{"compound": "CrMn2Co", "space_group": "P4/mmm", "method": "GGA-PBEsol", "remark": "doubtful", "near-Fermi-level density of states (DOS, window half-width ≈ 0.4 eV) [states/eV per atom]": 0.680, "spin polarisation near the Fermi level [%]": 36.22, "highest spin magnetic moment among all atomic sites [Bohr magnetons]": 2.321}
{"compound": "Pd3Pt2NiGe3", "space_group": "Pm", "system": "Ir substitutional on Pt (4-fold site), 1 out of 8", "method": "TM", "remark": "doubtful: it includes the strain energy of another functional's geometry", "substitution energy [eV]": 0.60}
{"compound": "InSnBi", "space_group": "P3m1", "system": "neutral Sn-site vacancy, supercell of 27 atoms", "method": "HSE06", "near-Fermi-level density of states (DOS, window half-width ≈ 0.4 eV) [states/eV per atom]": 0.462}
{"compound": "V3Cr4", "space_group": "R-3", "system": "Mn substitutional on Cr (next to 8 Cr), 1 out of 16", "method": "r2SCAN+rVV10", "near-Fermi-level density of states (DOS, window half-width ≈ 0.4 eV) [states/eV per atom]": 0.782}
{"compound": "ZnTe(100) surface", "space_group": "P4_2/mnm", "system": "7.4 Å thin film", "lab value": "ZnTe (cubic, F-43m): electron affinity 3.5 eV", "method": "r²SCAN", "E_vac − E_CBM [eV]": 4.10}
{"compound": "Pd2Si", "space_group": "P4/nmm", "system": "neutral Pd-site vacancy (9-fold site), supercell of 24 atoms", "method": "r²SCAN", "near-Fermi-level density of states (DOS, window half-width ≈ 0.4 eV) [states/eV per atom]": 0.203}
{"compound": "ZrSe2", "space_group": "R-3m", "system": "isolated sheet, 4L", "method": "r2SCAN+D3(BJ)", "hole conductivity effective mass (directional harmonic mean) [m₀]": 0.206}
{"compound": "Mg3Ge2", "space_group": "P4/mbm", "method": "PET-OMAD-S (machine-learned potential)", "ΔHf [eV/atom]": -0.17}
{"compound": "Nb2W4PtAl", "space_group": "Pm", "method": "r2SCAN+rVV10", "near-Fermi-level density of states (DOS, window half-width ≈ 0.4 eV) [states/eV per atom]": 0.901}
{"compound": "MgRuIrSn", "space_group": "F-43m", "method": "r²SCAN", "a-axis lattice constant [Å]": 6.292, "mass per unit volume [g/cm3]": 11.64, "mean distance to the closest neighbouring atom [Å]": 2.724, "minimum nearest-neighbour distance [Å]": 2.724}
{"compound": "Hf3Ni2Ge4", "space_group": "C2/m", "method": "TM", "near-Fermi-level density of states (DOS, window half-width ≈ 0.4 eV) [states/eV per atom]": 0.440}
{"compound": "Hf5TiN5", "space_group": "C2/m", "system": "neutral N vacancy (site 2 of 3), 33-atom cell", "method": "r²SCAN", "mean radial shift ⟨Δr⟩ of the defect's first neighbours (negative if inward) [Å]": 0.043, "maximum host-atom displacement [Å]": 0.122}
{"compound": "Tl2AlGaSe4", "space_group": "I-42m", "method": "PBEsol+D3", "bulk elastic modulus [GPa]": 38}
{"compound": "Ba5Pt2In", "space_group": "Fmmm", "system": "Zn substitutional on In, 1 out of 4", "method": "GGA-PBEsol", "near-Fermi-level density of states (DOS, window half-width ≈ 0.4 eV) [states/eV per atom]": 0.778}
{"compound": "Ni6Sb", "space_group": "P4/mmm", "system": "neutral antisite Sb on the Ni sublattice (site 1 of 3), supercell of 28 atoms", "method": "PBEsol+SOC", "near-Fermi-level density of states (DOS, window half-width ≈ 0.4 eV) [states/eV per atom]": 1.354, "net magnetic moment of the simulation cell (spin only) [Bohr magnetons]": 1.83, "highest spin magnetic moment among all atomic sites [Bohr magnetons]": 0.136, "maximum on-site orbital magnetic moment (absolute value) [Bohr magnetons]": 0.010}
{"compound": "Ni3AuC", "space_group": "Pm-3m", "system": "Ga substituting for Au, 1 in 8", "method": "vdW-DF-cx", "remark": "doubtful: it includes the strain energy of another functional's geometry", "substitution energy [eV]": -1.47}
{"compound": "YRhGa", "space_group": "Pnma", "system": "neutral Rh-site vacancy, supercell of 24 atoms", "method": "HSE12s", "near-Fermi-level density of states (DOS, window half-width ≈ 0.4 eV) [states/eV per atom]": 0.466}
{"compound": "Ta3MoN4", "space_group": "P2/m", "system": "B substituting for N (next to 1 Mo and 5 Ta), 1 in 16", "method": "r²SCAN", "substitution energy [eV]": 1.78}
{"compound": "Cu2CdSnS2Se2", "space_group": "C2", "system": "Br substitutional on Se, 1 out of 8", "method": "r2SCAN+SOC", "remark": "doubtful: it includes the strain energy of another functional's geometry", "substitution energy [eV]": 0.44}
{"compound": "NbPt2(110) surface", "space_group": "I4/mmm", "system": "7.2 Å thin film", "method": "vdW-DF-cx", "near-Fermi-level density of states (DOS, window half-width ≈ 0.2 eV) [states/eV per atom]": 0.642}
{"compound": "Ti2TaIr", "system": "(110) surface slab, roughly 9 angstroms thick", "method": "r²SCAN", "WF [eV]": 4.32}
{"compound": "AgBS2(001) surface", "space_group": "C2/c", "system": "6.9 Å thin film", "method": "r²SCAN", "mean distance to the closest neighbouring atom [Å]": 1.964, "slab thickness d between the centres of the outermost atoms [Å]": 6.094, "minimum nearest-neighbour distance [Å]": 1.735}
{"compound": "La5Ag4Al", "space_group": "P4/mmm", "system": "(101) surface, 11.0 Å film", "method": "r²SCAN", "WF [eV]": 3.05}
{"compound": "Mn2IrN", "space_group": "P-6m2", "system": "Fe substitutional on Mn, 1 out of 18", "method": "GGA-PBEsol", "substitution energy [eV]": 0.53}